Calculated properties

We ran DFT (r2SCAN) on the interstitial-substitutional C-F pair, with F replacing Ru and displaced from the ideal lattice site, in Ru (P6_3/mmc) (pair at 3.54 Å in a cell of 96 lattice sites, no bridging host atoms, 6 Ru in the first shell of C, 3 in that of F) and found that its displacement of F from the ideal lattice site is 0.71 angstrom.